Formula	Case	Functional	Remark	pre-modification mean ICOHP of the back bonds to Cu that survive, at surface O that becomes bonded to 1 added H [eV]	Average O-Cu back-bond ICOHP after surface modification (unbroken bonds, surface O with 1 added H) [eV]
initially bare Cu2O(111), after adsorbing 7.3 HBr per nm²	1.24 nm² cell	r2SCAN+rVV10	a rebuilt layer, which a real surface needn't reach; from a provisional projection	-3.04	-2.29